Computed values

[ωB97M-V//PBE0-D3(BJ)] gas-phase reaction HfF2(OH)2 → HfF(OH)2 + F (remark: not checked against measurements): enthalpy of bond dissociation at 298 K = 665.8 kJ mol⁻¹, free energy change ΔG for the reaction at 298 K, 1 bar = 626 kJ mol⁻¹, free energy change ΔG for the reaction at 500 K, 1 bar = 599 kJ mol⁻¹, free energy change ΔG for the reaction at 700 K, 1 bar = 573 kJ mol⁻¹
[ωB97M-V//PBE0-D3(BJ)] the gas-phase reaction Bi(OEt)3 → Bi(OEt)2 + OEt (remark: not checked against measurements): enthalpy of bond dissociation at 298 K = 266.0 kJ mol⁻¹, free energy change ΔG for the reaction at 298 K, 1 bar = 210 kJ mol⁻¹, free energy change ΔG for the reaction at 500 K, 1 bar = 170 kJ mol⁻¹, free energy change ΔG for the reaction at 700 K, 1 bar = 131 kJ mol⁻¹
[r2SCAN-D4//PBE0-D3(BJ)] gas-phase reaction Si(NMe2)3(OEt) → Si(NMe2)2(OEt) + NMe2 (remark: not checked against measurements): enthalpy of bond dissociation at 298 K = 379.7 kJ mol⁻¹
[CCSD(T)//PBE0-D3(BJ)] gas-phase reaction InCpMe2 → InMe2 + Cp (remark: not checked against measurements): enthalpy of bond dissociation at 298 K = 259.9 kJ mol⁻¹